DFT results

hexagonal BaSrO2 (#187), 1 + 1 superlattice by HSE06 => V/N 18.6 Å³/atom
MgTaPt2 (P4/mmm) by MACE-MPA-0 (machine-learned potential) => V/N 16.2 Å³/atom
tetragonal TiCrMn (#107) by HSE06 => V/N 12.3 Å³/atom
HfVSe4 (P-3m1), 1 + 1 superlattice by rev-vdW-DF2 => V/N 22.3 Å³/atom
orthorhombic Sr4SeSTe2 (#25) by HSE06 => V/N 33.3 Å³/atom
Cu6InSn (P-6m2), 1 + 1 superlattice by PBEsol => V/N 13.7 Å³/atom
MgZnO2 (P4/mmm), 1 + 1 superlattice by HSE06 => V/N 9.6 Å³/atom
cubic MgNbFe2 (#225) by HSE06 (remark: doubtful) => V/N 16.1 Å³/atom